First-principles data

| Crystal | Theory | HSE06 ionization potential [eV] | Electron affinity (EA) from the HSE06 hybrid functional [eV] |
|---|---|---|---|
| (10-10) wurtzite BeTe surface | HSE06, as a correction to r2SCAN | 5.56 | 2.65 |